Simulation summary

beta-MgPd3 (space group Pm-3m, cubic), neutral Pd vacancy (V_Pd), 32-atom supercell; DFT (PBEsol); mean outward NN displacement Δr around the defect: -0.037 Å; max. displacement of host atoms: 0.061 Å
rhombohedral PbTiSb2 (space group R3m, rhombohedral), neutral Pb vacancy (V_Pb), 28-atom supercell; DFT (PBE); mean outward NN displacement Δr around the defect: -0.395 Å; max. displacement of host atoms: 0.692 Å
rhombohedral BiSbSeTe2 (space group R3m, rhombohedral), neutral Bi vacancy (V_Bi), (0001)-oriented, in-plane biaxial strain of +2.4%, supercell size 35 atoms; PBE+D3(BJ); mean outward NN displacement Δr around the defect: 0.063 Å; max. displacement of host atoms: 0.135 Å
monoclinic GeSi15 (space group Cm, monoclinic), neutral Si vacancy (V_Si) (site 3 of 15), 48-atom supercell; r2SCAN meta-GGA; mean outward NN displacement Δr around the defect: -0.015 Å; max. displacement of host atoms: 0.278 Å
tetragonal Nb5Se4 (space group I4/m, tetragonal), neutral Nb on the Se site (Nb_Se), 27-atom supercell; DFT (PBEsol); mean outward NN displacement Δr around the defect: -0.015 Å; max. displacement of host atoms: 0.172 Å
hexagonal Ta2NbN3 (space group P-6, hexagonal), neutral Nb vacancy (V_Nb), 36-atom supercell; DFT (PBE); mean outward NN displacement Δr around the defect: 0.060 Å; max. displacement of host atoms: 0.094 Å
Sc3In2AlN6 (space group Cm), neutral N vacancy (next to 2 Al, 1 In and 3 Sc), 36-atom cell; DFT (PBEsol); mean outward NN displacement Δr around the defect: 0.043 Å; max. displacement of host atoms: 0.538 Å
monoclinic zinc sulfide (space group Cm, monoclinic), neutral S vacancy (V_S) (site 5 of 5), 30-atom supercell; DFT (PBEsol); mean outward NN displacement Δr around the defect: -0.262 Å; max. displacement of host atoms: 0.520 Å
hexagonal TaNbN2 (space group P-6m2, hexagonal), neutral Nb vacancy (V_Nb), 36-atom supercell; DFT (PBEsol); mean outward NN displacement Δr around the defect: 0.105 Å; max. displacement of host atoms: 0.157 Å
diamond cubic Si (space group Fd-3m), neutral Si vacancy, 32-atom cell; DFT (PBEsol); mean outward NN displacement Δr around the defect: -0.170 Å; max. displacement of host atoms: 0.170 Å
monoclinic Ga2Al2GeO8 (space group Cm, monoclinic), neutral O vacancy (V_O) (site 4 of 8), 26-atom supercell; DFT (PBEsol); mean outward NN displacement Δr around the defect: -0.069 Å; max. displacement of host atoms: 0.436 Å
monoclinic Ba2As2Se5 (space group P2_1, monoclinic), neutral As vacancy (V_As) (site 1 of 4), 36-atom supercell; DFT (PBE); mean outward NN displacement Δr around the defect: 0.307 Å; max. displacement of host atoms: 1.130 Å
tetragonal LuRu2Si2 (space group I4/mmm, tetragonal), neutral Lu vacancy (V_Lu), 25-atom supercell; DFT (PBE); mean outward NN displacement Δr around the defect: 0.002 Å; max. displacement of host atoms: 0.023 Å
cubic YScFe4 (space group F-43m, cubic), neutral Y vacancy (V_Y), 24-atom supercell; DFT (PBEsol); mean outward NN displacement Δr around the defect: -0.076 Å; max. displacement of host atoms: 0.355 Å
cubic BaHg (space group Pm-3m, cubic), neutral Hg vacancy (V_Hg), 32-atom supercell; r2SCAN meta-GGA; mean outward NN displacement Δr around the defect: 0.036 Å; max. displacement of host atoms: 0.036 Å
rock-salt barium telluride (space group Fm-3m, cubic), neutral Te vacancy (V_Te), 32-atom supercell; DFT (PBE); mean outward NN displacement Δr around the defect: 0.065 Å; max. displacement of host atoms: 0.065 Å
TaNb2W4Al (space group P4/mmm), neutral Ta-on-W antisite, 32-atom cell; r2SCAN meta-GGA (remark: doubtful: the result may have an error that comes from the set-up or the analysis); mean outward NN displacement Δr around the defect: 0.013 Å
rhombohedral zinc germanium arsenide (space group R3m, rhombohedral), neutral As on the Ge site (As_Ge), 28-atom supercell; DFT (PBEsol); mean outward NN displacement Δr around the defect: 0.064 Å; max. displacement of host atoms: 0.100 Å
trigonal In3Al3PAs5 (space group P3m1, trigonal), neutral As on the In site (As_In) (site 3 of 3), 36-atom supercell; DFT (PBE); mean outward NN displacement Δr around the defect: -0.001 Å; max. displacement of host atoms: 0.090 Å
triclinic In7P5As2 (space group P1, triclinic), neutral In vacancy (V_In) (site 2 of 4), 28-atom supercell; DFT (PBEsol); mean outward NN displacement Δr around the defect: -0.394 Å; max. displacement of host atoms: 0.550 Å
cubic Si4Ge3C (space group P-43m, cubic), neutral C on the Ge site (C_Ge), 32-atom supercell; DFT (PBE); mean outward NN displacement Δr around the defect: -0.368 Å; max. displacement of host atoms: 0.373 Å
trigonal Cu2AlGaO4 (space group P-3m1, trigonal), neutral Al vacancy (V_Al), 32-atom supercell; DFT (PBEsol); mean outward NN displacement Δr around the defect: 0.157 Å; max. displacement of host atoms: 0.160 Å
SnSi9 (space group Cm), neutral Si vacancy (site 7 of 9), 30-atom cell; r2SCAN meta-GGA (remark: doubtful: a label or description may not fit the structure that was computed); mean outward NN displacement Δr around the defect: -0.564 Å; max. displacement of host atoms: 1.956 Å
orthorhombic Cu5NiSn2 (space group Pmm2, orthorhombic), neutral Sn vacancy (V_Sn) (site 1 of 2), 32-atom supercell; DFT (PBE); mean outward NN displacement Δr around the defect: -0.079 Å; max. displacement of host atoms: 0.170 Å